Computed values

PBE+U predicts that VCrScO₇ (R3) has a formation energy of -2.54 eV/atom.

r²SCAN+rVV10 predicts that Al₂Cs₂SiAs₄ (P4₂/mcm) has a bulk modulus of 29 GPa.

DFT (r2SCAN) predicts that MnLi₂GeO₄ (Pc) has a calculated least direct gap of 2.36 eV.

DFT (PBE) gives AuCu3-type Pd₃La a formation energy of -0.80 eV/atom.